DFT results

When an O atom (bonded to 2 In, 1 Ga and 1 Zn; 2.78 Å from the defect) at an O vacancy holding one H (charge -1; as H on metal; the missing O was bonded to 1 In and 3 Zn; nearest metals In at 1.6 Å, In at 1.8 Å, Zn at 2.0 Å, Zn at 3.6 Å and In at 3.9 Å) in a-InGaZnO4 (cooling rate 270 K/ps) is calculated with r²SCAN (remark: such values missed their lab check; a learned potential made the glass; metals trap two of the electrons, and in HSE06 such forms are almost never as stable as charge +1; includes a lasting rearrangement of the glass; the sign means little, as η is near 1), the electric quadrupole coupling constant C_Q of the O-17 nucleus is 3.42 MHz and the quadrupolar asymmetry is 0.99.